First-principles data

BeMg3Se4 [I-42m] / HSE06 / mean atomic volume: 23.7 A^3/atom
Pb3CdS2Se2 [R3m] / revM11 / theoretical smallest direct gap: 5.848 eV
MgHf2O5 [Cmcm] / PBEsol / me*: 0.48 m_0
BaSrLuAsO6 [F-43m] / r²SCAN+D3(BJ)-ATM / average electronic part of the relative permittivity: 4.046 / isotropically averaged refractive index n(λ → ∞): 2.011 / linear birefringence (e-ray index minus o-ray index): 0.000
K2Li2TiSe4 [C222] / HSE06 / mean atomic volume: 27.6 A^3/atom
Cd6SeSTe4 [C2] / LDA (remark: doubtful: this method may have relaxed the cell to another structure than the given one) / mean atomic volume: 26.1 A^3/atom
hcp Rh [P63/mmc], at 4 GPa / HSE06 / theoretical bandgap: 0.00 eV; vs expt.: Rh (phase not stated) at ambient pressure: band gap 0 eV (a metal, no gap)
PbSn4Te5 [R-3m] / BEEF-vdW / frequency of the lowest Γ-point optical mode (negative values denote imaginary frequencies): -45.70 1/cm
MgZr2Rh3 [P4/mmm], on the lattice of MgTi2Rh3 / WC / density of states within about 0.2 eV of the Fermi energy: 0.627 states/eV per atom
RbTaSCl4 [C2] / r²SCAN+D3(BJ) (remark: without LO-TO splitting) / highest Γ-point phonon frequency: 492 1/cm
YRhSi [P4/nmm] / HSE03 / density of states within about 0.4 eV of the Fermi energy: 0.466 states/eV per atom
Be2Hg4TeSe5 [Cm], -4.5% biaxial (001) strain at constant perpendicular cell length / PBEsol / energy difference ΔE with respect to the unstrained lattice: 45.23 meV atom⁻¹ / average in-plane stress (tensile positive): -7.025 GPa
Sc3HgGa2 [P4/mmm] / HSE06 / mean atomic volume: 19.7 A^3/atom
Ag2HgSiSTe3 [Cm] / HSE06 / unit-cell parameter a: 9.156 Å / b-axis length: 8.671 Å / c-axis length: 7.447 Å / mass density: 5.974 g/cc / average nearest-neighbour interatomic distance: 2.459 Å / lattice parameter β (conventional cell): 126.1 deg
MgLa2HfO6 [R3] / r²SCAN (remark: doubtful; without LO-TO splitting) / highest Γ-point phonon frequency: 718 1/cm
Cd3Mg2SeTe4 [I-4m2] / r²SCAN+rVV10 / formation enthalpy: -0.79 eV atom⁻¹